First-principles data

ordered Cd0.25Zn0.75O (space group P3m1), at 300 kelvin by r²SCAN => median group velocity vg of the heat carriers in the most thermally resistive direction 2.1 km s⁻¹, median lifetime of heat-carrying phonons along the direction of lowest thermal conductivity 27 ps
wolframite-type MoMnO4, at 300 kelvin by r²SCAN+U => median group velocity vg of the heat carriers in the most thermally resistive direction 1.9 km s⁻¹, median lifetime of heat-carrying phonons along the direction of lowest thermal conductivity 5.0 ps
GaSiS3 (space group P-31m), at 300 kelvin by r²SCAN+rVV10 => median group velocity of heat-carrying phonons along the direction of highest thermal conductivity 3.1 km s⁻¹, median lifetime of heat-carrying phonons along the direction of highest thermal conductivity 8.6 ps
AsP (space group R-3m), at 300 kelvin by r²SCAN+rVV10 => median group velocity vg of the heat carriers in the most thermally resistive direction 0.95 km s⁻¹, median lifetime of heat-carrying phonons along the direction of lowest thermal conductivity 56 ps
PtGeSe4 (space group C2/m), at 300 K by r²SCAN+rVV10 => median group velocity of heat-carrying phonons along the direction of highest thermal conductivity 2.0 km s⁻¹, median lifetime of heat-carrying phonons along the direction of highest thermal conductivity 26 ps
InAuS2 (space group P63/mmc), at 300 kelvin by r²SCAN => median group velocity vg of the heat carriers in the most thermally resistive direction 1.4 km s⁻¹, median lifetime of heat-carrying phonons along the direction of lowest thermal conductivity 41 ps
V3TlO8 (space group P21/m), at 300 kelvin by r²SCAN => median group velocity of heat-carrying phonons along the direction of highest thermal conductivity 1.7 km s⁻¹, median lifetime of heat-carrying phonons along the direction of highest thermal conductivity 1.2 ps
h-BN, at 600 kelvin by r²SCAN+rVV10 => median group velocity vg of the heat carriers in the most thermally resistive direction 2.5 km s⁻¹, median lifetime of heat-carrying phonons along the direction of lowest thermal conductivity 2.9 ps